{"formula": "wurtzite-derived Zn3MoN4", "case": "(230) face", "xc": "r²SCAN", "surface formation energy [J/m²]": 1.06}
{"formula": "IrOsSbTeSeS", "sg": "Pc", "case": "(010) surface", "xc": "r2SCAN+rVV10", "surface formation energy [J/m²]": 1.13}
{"formula": "Ag4AlTe2I3", "sg": "I-4m2", "xc": "r2SCAN+rVV10", "mean atomic volume [Å3/atom]": 32.7}
{"formula": "Na8Si(SO4)6", "sg": "#147", "xc": "HSE", "calculated electronic band gap [eV]": 7.37}
{"formula": "Au3TaTe4", "sg": "#215", "case": "(311) face", "xc": "r2SCAN+rVV10", "surface formation energy [J/m²]": 0.52}
{"formula": "LiMg3InO5", "sg": "#63", "xc": "G0W0 with the Bethe-Salpeter equation (from r2SCAN)", "lowest direct exciton energy (G0W0+BSE) [eV]": 5.49, "calculated exciton binding energy included in the optical gap [eV]": 0.38}
{"formula": "CdAl2O4", "sg": "#62", "xc": "HSE", "calculated smallest direct band-gap energy E_g,dir [eV]": 4.45, "bandgap calculated with spin–orbit coupling (SOC) [eV]": 4.44}
{"formula": "Ti2NbAu2B4", "sg": "#164", "xc": "GGA-PBEsol", "ρ [g cm⁻³]": 9.98, "E_hull (compound itself excluded from the hull) [meV/atom]": 84, "D(E_F) [per eV per atom]": 0.47}